Computed values

[LDA] polar Pca2₁ HfO2 containing Gd on 6.25% of cation sites together with compensating O-site vacancies on 1.56% of O sites, (001) film with εxx = εyy = +1% in the film plane, one Hf30Gd2O63 SQS supercell, homogeneous reversal, former spacer layers carrying the polarization afterwards and former polar layers acting as spacers (remark: not checked against measurements): ferroelectric switching energy barrier = 43.7 meV per formula unit, ΔE between final and initial polarization states, E_final − E_initial, with dopants kept on their original sites = 16.9 meV per formula unit, ferroelectric polarization Ps along c, half of the total reversal 2P_s = 48.7 μC/cm2
[LDA] polar o-HfO2 co-doped on the cation sublattice with Mg (6.25%) and Ta (12.5%), fully relaxed, one Hf26Ta4Mg2O64 SQS, lowest unconstrained polarization switching pathway found for 32 f.u. (remark: not checked against measurements; the saddle is unconfirmed): ferroelectric switching energy barrier = 54.7 meV per formula unit
[LDA] (Mg, Sn)-codoped w-GaN with Mg on 16.7% and Sn on 16.7% of cation sites, zero stress, single Ga32Mg8Sn8N48 SQS, homogeneous polarization switching via the nonpolar h-BN-like phase (remark: not checked against measurements): ferroelectric switching energy barrier = 339.7 meV per formula unit, ΔE between final and initial polarization states, E_final − E_initial, with dopants kept on their original sites = -1.6 meV per formula unit, ferroelectric polarization Ps along c, half of the total reversal 2P_s = 128.4 μC/cm2
[PBEsol] polar orthorhombic (Pca21) Hf0.5Zr0.5O2 with uncompensated vacancies on 3.12% of the O sites, (111) film at +2% biaxial strain, one quasi-random Hf16Zr16O62 cell, uniform polarization reversal with the polar and spacer layers swapping roles (remark: not checked against measurements; another path to the same state is lower): ferroelectric switching energy barrier = 89.9 meV per formula unit
[LDA] polar orthorhombic (Pca21) ZrO2 with Ce on 12.5% of the cation sites, (111) film at -2% biaxial strain, one quasi-random Zr28Ce4O64 cell, uniform polarization reversal through the tetragonal structure (remark: not checked against measurements): ferroelectric switching energy barrier = 20.5 meV per formula unit, ΔE between final and initial polarization states, E_final − E_initial, with dopants kept on their original sites = 11.2 meV per formula unit, ferroelectric polarization Ps along c, half of the total reversal 2P_s = 51.4 μC/cm2
[LDA] (Ca, Si)-codoped w-GaN with Ca on 16.7% and Si on 16.7% of cation sites, (0001) film biaxially strained by -2%, one Ga32Ca8Si8N48 SQS, P reversal in 48 f.u., lowest path found, path unconstrained (remark: not checked against measurements): ferroelectric switching energy barrier = 87.5 meV per formula unit
[PBEsol] polar Pca2₁ HfO2 containing Y on 6.25% of cation sites together with compensating O-site vacancies on 1.56% of O sites, (001) epitaxial film, biaxial strain of +1%, alloy modelled by one Hf30Y2O63 SQS, spatially uniform switching by oxygen transit through the metal planes, via Pbcm (remark: not checked against measurements): ferroelectric switching energy barrier = 167.5 meV per formula unit, ΔE between final and initial polarization states, E_final − E_initial, with dopants kept on their original sites = 3.2 meV per formula unit, ferroelectric polarization Ps along c, half of the total reversal 2P_s = 67.9 μC/cm2
[r²SCAN+rVV10] polar orthorhombic (Pca21) HfO2 with Tb on 6.25% of the cation sites and compensating vacancies on 1.56% of the O sites, stress-free, one quasi-random Hf30Tb2O63 cell, uniform polarization reversal with oxygen crossing the cation planes, through Pbcm (remark: not checked against measurements): ferroelectric switching energy barrier = 161.1 meV per formula unit, ΔE between final and initial polarization states, E_final − E_initial, with dopants kept on their original sites = 3.6 meV per formula unit, ferroelectric polarization Ps along c, half of the total reversal 2P_s = 67.0 μC/cm2
[r2SCAN] polar o-ZrO2 co-doped on the cation sublattice with Sc (6.25%) and V (6.25%), stress-free boundary conditions, one quasirandom Zr28Sc2V2O64 simulation cell, whole-cell polarization switching that swaps polar and spacer layers (remark: not checked against measurements): ferroelectric switching energy barrier = 13.0 meV per formula unit, ΔE between final and initial polarization states, E_final − E_initial, with dopants kept on their original sites = -3.4 meV per formula unit, ferroelectric polarization Ps along c, half of the total reversal 2P_s = 39.0 μC/cm2
[r2SCAN] (Ca, Ti)-codoped w-AlN with Ca on 16.7% and Ti on 16.7% of cation sites, uniform switching path through layered-hexagonal, (0001) film, ε_biax = +1%, one quasirandom Al32Ca8Ti8N48 cell (remark: not checked against measurements): ferroelectric switching energy barrier = 281.2 meV per formula unit, ΔE between final and initial polarization states, E_final − E_initial, with dopants kept on their original sites = -4.2 meV per formula unit, ferroelectric polarization Ps along c, half of the total reversal 2P_s = 113.9 μC/cm2
[r²SCAN+rVV10] polar orthorhombic (Pca21) Hf0.5Zr0.5O2 with Se on 3.12% of the anion sites, stress-free, one quasi-random Hf16Zr16O62Se2 cell, lowest unconstrained path found for polarization reversal in 32 formula units (remark: not checked against measurements; the path passes a structure below both polar states): ferroelectric switching energy barrier = 26.0 meV per formula unit
[LDA] ferroelectric orthorhombic (Pca2_1) ZrO2 with 3.12% uncompensated oxygen vacancies (per O site), (111) thin film, ε_biaxial = 0%, Zr32O62 supercell, coherent switching via Pbcm with oxygen passing through the cation layers (remark: not checked against measurements): ferroelectric switching energy barrier = 114.4 meV per formula unit, ΔE between final and initial polarization states, E_final − E_initial, with dopants kept on their original sites = 2.5 meV per formula unit, ferroelectric polarization Ps along c, half of the total reversal 2P_s = 63.6 μC/cm2